{"compound": "Na2CoO3", "space_group": "#40", "method": "DFT (r2SCAN)", "site magnetic moment (max.) [μ_B]": 2.80, "magnetisation μ0M [T]": 0.00, "energy gain of the FM state over the most stable alternative spin configuration [meV per magnetic atom]": -283}